Computed values

monoclinic Sn$_{2}$TeSe$_{6}$ (space group C2/m) was studied in rVV10 (remark: without LO-TO splitting), where its top zone-centre optical mode equals 221 1/cm.